Calculated properties

With r2SCAN+rVV10 with HSE06 band edges, we obtain for a Mg interstitial defect (Mg$_{i}$) in zinc-blende cadmium telluride (with the pure elements as reservoirs) (remark: a lower state may be missing; not checked against measurements) a formation energy with Fermi level in mid gap of -0.29 eV and a most stable charge with Fermi level in mid gap of 2 e.

With r2SCAN with HSE06 band edges, we obtain for K replacing Y (K$_{Y}$) in yttrium aluminum garnet (Y$_3$Al$_5$O$_{12}$) (with the pure elements as reservoirs) (remark: not checked against measurements) a formation energy with Fermi level in mid gap of 7.47 eV and a most stable charge with Fermi level in mid gap of -2 e.